{"compound": "Ag2CdGeTe3Se", "space_group": "Cm, #8", "method": "HSE", "calculated minimum direct band gap [eV]": 0.64, "calculated band gap with SOC [eV]": 0.47}